Simulation summary

* CrGaF6 (P-3): vdW-DF2 calculated bandgap energy 1.7 eV
* VWMoPd (I4mm): r2SCAN+SOC calculated bandgap energy 0.0 eV
* La3Cu2Zn4 (C2/m): HISS calculated bandgap energy 0.0 eV
* Mg3TeSe2 (Immm), +1% (010) biaxial strain: RS-DDH calculated bandgap energy 1.6 eV